{"formula": "zincblende GaP", "case": "H in an interstitial position (Hᵢ), total magnetic moment 1 μB for q = 0 and 0 μB for q = -1, metastable configuration at q = -1", "xc": "r2SCAN meta-GGA", "remark": "one charge is never the lowest (negative U)", "mass-weighted displacement ΔQ between the charge states (0/-1) [amu^½ Å]": 2.35, "largest displacement of an atom between the charge states (0/-1) [Å]": 0.23}